DFT results

Compound & Space group & Case & lab value & Method & Lattice constant a [Å] & Unit-cell edge length c [Å] & Mass per unit volume [g/cm^3] & Mean nearest-neighbor separation [Å] & Shortest center-to-vertex distance in the Te coordination polyhedron [Å] & Distance from tellurium to the furthest atom in its first coordination sphere [Å] \\
\hline
AgAlTe2 & I-42d & +1.5% biaxial strain in the (001) plane & unstrained AgAlTe2 (chalcopyrite, I-42d): a = 6.309, c = 11.85 Å (298 K) & GGA-PBE & 6.505 & 12.00 & 5.101 & 2.707 & 2.666 & 2.830 \\